First-principles data

Compound; Case; Method; Remark; Log10 of the rate constant of the reaction from the adsorbed state in s⁻¹ (250 °C)
methyl-functionalized amorphous SiO₂ (model of SiOCH) with 2.8 Si-CH₃/nm² and 1.4 OH/nm²; "reaction [C4H10O3P]* + Ru(tmm)(CO)3 → [C4H10O3P]Ru(tmm)(CO)2* + CO (Ru(tmm)(CO)3 = tricarbonyl(trimethylenemethane)ruthenium) at a full inhibitor layer of butylphosphonic acid (bound by BuPO3H2 + OH* → PC4H10O3* + H2O; 0.7 per nm²), lateral cell area 1.45 nm², under 10 Pa of gas"; transition-state theory on rev-vdW-DF2//r²SCAN+rVV10; "not checked against measurements; an unconfirmed saddle; one patch of a glass that a learned potential made; the slab may have a lower form; with estimated vibrations"; -4.3